Computed values

According to rev-vdW-DF2, IrSbS [Pca2₁, #29] has a formation energy of -0.49 eV per atom.